DFT results

With PBEsol, we obtain for cubic perovskite CsMgCl3 [Pm-3m] (remark: doubtful) a direction-averaged hole mass m_h (harmonic mean) of 1.223 m0.

With r2SCAN+rVV10, we obtain for orthorhombic ordered Ge0.5Sn0.5S [Amm2] a direction-averaged hole mass m_h (harmonic mean) of 0.167 m0.

Calculations on rhombohedral CdLuPO [R-3m] with r2SCAN+D3(BJ)-ATM yield a direction-averaged hole mass m_h (harmonic mean) of 0.422 m0.

Calculations on Hf2N2AtBr [C2/c] with HSE06+D3(BJ) yield a direction-averaged hole mass m_h (harmonic mean) of 0.408 m0, an arithmetic mean of the Voigt and Reuss shear moduli of 29.86 GPa, a Young's modulus (Voigt–Reuss–Hill average) of 73.93 GPa, a largest normal-mode wavenumber at the simulation cell's Brillouin-zone center of 810.8 1/cm, an energy of mixing ΔE_mix (reference states: HfNAt and HfNBr, both in space group Pmmn) of -1.418 meV atom⁻¹ and a polycrystalline Poisson's ratio ν (Hill average) of 0.238.